We ran DFT-PBEsol on K substituting for Rb (site 1 of 2) in RbSe (P31m) (1 in 18) and found that its substitution energy is 0.0 eV.